First-principles data

elemental silicon (space group No. 227), Si-site Sb impurity at the 30-degree Shockley partial dislocation, Burgers vector 1/6⟨112⟩, line along ⟨110⟩, glide plane (111), core structure: glide set, with its core atoms paired along the line, one defect per 15.4 Å of line / dielectric-dependent r2SCAN hybrid on r2SCAN geometries (remark: the same calculation in r2SCAN missed its lab check) / E$_b$ to the dislocation (q = +1, E$_b$ > 0 attractive): 0.21 eV